Computed values

r2SCAN ΔSCF gives W_i in ZB GaAs (charge 0, atom: As with 4 Ga at 2.44 to 2.50 Å and 1 W at 2.85 Å, 2.9 Å from the defect) (remark: such values missed their lab check; one k-point can split like atoms by about 0.3 eV) a core-level As 3d binding-energy shift (relative to the perfect crystal) of -0.08 eV, an initial-state part of the As 3d shift (relative to the perfect crystal) of 0.00 eV and a final-state (screening) part of the As 3d shift (relative to the perfect crystal) of -0.08 eV.